Calculated properties

1. MgHgZn2Te4 [Aem2]: HSE06 hybrid DFT ΔE vs. I-42m order -1.824 meV atom⁻¹